Simulation summary

| Crystal | Space group | System | Method | Calculated VBM–CBM gap [eV] | measured |
|---|---|---|---|---|---|
| Fe₃CoPt₄ intermetallic | No. 123 | - | PBEsol | 0.00 | - |
| C₄H₄O₂ | No. 4 | at 2 GPa | rVV10 | 3.26 | - |
| AgCuZn₄ intermetallic | No. 12 | - | HISS | 0.00 | - |
| L21 GaMnNi₂ | - | - | TPSS | 0.00 | GaMnNi2 (phase not stated): band gap = 0 eV (metallic, no gap) |
| calcium chromium sulfide (CaCr₂S₄) | No. 10 | spins 120° spiral | HSE06 | 2.09 | - |
| yttrium cobalt telluride (Y₃CoTe) | No. 11 | - | PBEsol | 0.00 | - |
| ordered AlP₀.₂₅As₀.₂₅Sb₀.₅ | No. 121 | - | PBEsol | 0.91 | - |
| ReWMoNbSe₈ | No. 25 | - | HSE06+D3(BJ) | 0.00 | - |
| NaAgTlAlS4 | I-4 | on the lattice of CuAgTlAlS4 | HSE06 | 2.52 | - |
| C₄H₅N₃O₂ | No. 1 | at 6 GPa | MN12-SX | 3.00 | - |
| CdCaPH | No. 186 | on the lattice of CaMgPH | HSE06 | 1.84 | - |
| CsHI₂ | No. 140 | -1.5% uniaxial strain along [100], other dimensions held | RS-DDH | 5.89 | - |
| body-centered cubic argon | - | - | HSEsol | 10.14 | Ar (fcc, Fm-3m): band gap = 14.2 eV |
| In3Ga2As2Sb3 | C2 | - | optB88-vdW | 0.00 | - |
| zirconium palladium silicide (Zr₂PdSi₂) | No. 71 | at 3 GPa | r2SCAN | 0.00 | - |
| NiAs-type molybdenum mononitride | - | +5.4% shear strain between [11-20] and [1-100] | HSE06 | 0.00 | unstrained MoN (hexagonal, ordered, P63mc): band gap = 0 eV (a metal, no gap) |